First-principles data

We ran r2SCAN+rVV10//rev-vdW-DF2 on the reaction IrH(PF3)4* → IrH(PF3)3* + PF3* on Ir(111) precovered with 5.6 CO per nm² (1.61 nm² cell) (remark: the same calculation in rev-vdW-DF2 missed its lab check on clean surfaces' barriers; no saddle was found on the path) and found that its peak energy of the proposed pathway relative to the adsorbed products at infinite separation is 3.87 eV and its E_max(proposed path) − E(gas-phase reactant) is -0.41 eV.